HSE06 hybrid DFT predicts that a neutral Vac_Al center in ordered In₀.₇₅Al₀.₂₅Sb in C2, #5 (supercell size: 48 atoms) has a theoretical energy gap between occupied and unoccupied states of 0.000 eV.

BEEF-vdW gives YFe₄P₁₀Se₂ in P1, #1 (dopants far apart) (remark: doubtful: it includes the strain energy of another functional's geometry) a pair interaction energy (negative = attractive) of 0.659 eV.

HSEsol+SOC gives a Bi_Zr center (site 1 of 4) in ordered Hf₀.₂Zr₀.₈Se₁.₄Te₀.₆ in P3m1, #156 (25% Bi-doped) a mean density of states in a window of roughly ±0.4 eV centred on E_F of 0.179 states/eV per atom.

OFR2 gives a neutral Vac_Nb center in Nb₂Sn in I4/mmm, #139 (in the niobium-rich limit, using a cell of 27 atoms) (remark: doubtful: it includes the strain energy of another functional's geometry) a formation energy of 2.20 eV.